Calculated properties

1. orthorhombic La3NRu (space group Pnma): DFT (r2SCAN) R at λ = 450 nm 47 %, R at λ = 550 nm 47 %, R at λ = 633 nm 49 %, R at λ = 650 nm 49 %